Calculated properties

Compound  Space group  Case  Method  Remark  Result
monoclinic HfO2  P21/c  Sn on Hf's site next to a vacancy of O, charge -1, spin 1/2, on the O site with 3 Hf at a mean 2.08 Å, about C1 symmetry  r2SCAN on HSE06 geometries  -  N↑ − N↓ summed over all Hf atoms 0.29 electrons; N↑ − N↓ summed over all O atoms 0.34 electrons; N↑ − N↓ summed over all Sn atoms 0.37 electrons
HfSiO$_4$  #141  complex formed by a Si monovacancy and an O monovacancy, -1 charge state, S = 1/2, symmetry close to C1  DD-PBE0 on HSE06 geometries  this charge is never the stable one  N↑ − N↓ summed over all Hf atoms -0.01 electrons; N↑ − N↓ summed over all O atoms 1.00 electrons; N↑ − N↓ summed over all Si atoms 0.01 electrons